According to r2SCAN+SOC, Ag3 In2 (P3̄m1, #164) has a calculated band gap Eg of 0.0 eV.